Computed values

crystal & space group & case & method & result & observed \\
\hline
K3OsNb2O6(BO3)2 & Ima2 & - & DFT-r2SCAN & formation enthalpy -2.41 eV atom⁻¹ & - \\
orthorhombic GaLaTe$_3$ & #31 & - & r2SCAN+rVV10 & computed band gap 0.88 eV & - \\
monoclinic GeSc$_2$Y & #14 & - & DFT-r2SCAN & formation enthalpy -0.60 eV atom⁻¹ & - \\
CdTe & Pnnm & - & HSE06+D3 & formation enthalpy -0.43 eV atom⁻¹ & CdTe (F-43m): formation enthalpy -103 kJ/mol (298 K) \\
orthorhombic C$_2$GaNb$_4$ & #63 & - & DFT-r2SCAN & modulus of rigidity (G) 108 GPa; modulus of elasticity in tension 279 GPa & - \\
trigonal PoTe$_3$Tl$_2$ & #164 & - & r2SCAN+rVV10 & modulus of rigidity (G) 15 GPa; modulus of elasticity in tension 38 GPa & - \\
cubic Ba$_2$BiNbO$_6$ & #225 & (111) surface plane & DFT-r2SCAN & specific surface energy 0.63 J m-2 & - \\
CuMnSbO4 & Imma & - & r2SCAN+U & net magnetic moment μ 0.00 μ_B/atom & - \\
tetragonal Si$_3$W$_7$ & #129 & - & DFT-r2SCAN & density ρ 15.42 g/cm^3; formation energy ΔE$_{cp}$ relative to the most competing phases 3 meV atom⁻¹; cohesive energy 7.12 eV atom⁻¹; total density of states (TDOS) at E$_F$ 0.26 per eV per atom & - \\
orthorhombic AlMn$_9$Nb$_3$Sc$_2$ & #74 & u: 8.0, j: 1.01, double counting: fixed, bands: r2scan, kelvin: 800 & r2SCAN+DMFT at 800 K with U = 8 eV, J = 1.01 eV and a fixed double counting & spectral weight on magnetic ions normalised to the total at the poorer edge of the DMFT energy gap, assigned 0 if there is no gap or a broad band sets it 0.00 % & - \\
CoNi2Cu2 & R-3m & - & DFT-r2SCAN & formation enthalpy 0.02 eV atom⁻¹ & - \\
orthorhombic Ca$_3$O$_5$Zn$_2$ & #31 & - & DFT-r2SCAN & computed band gap 1.49 eV & - \\